First-principles data

With DFT (r2SCAN), we obtain for Bi3 Ti2 Zr3 [P6_3/mcm, No. 193] an average partial charge on zirconium by Bader partitioning of 0.95 e, an average partial charge on titanium by Bader partitioning of 0.91 e and an average partial charge on bismuth by Bader partitioning of -1.55 e.
With DFT (r2SCAN), we obtain for Au5 La1 Zn1 [I-4m2, No. 119] a L* of 82, a CIE a* of 1, a yellowness (b*) of 10 and a chroma in the CIE L*a*b* colour space of 10.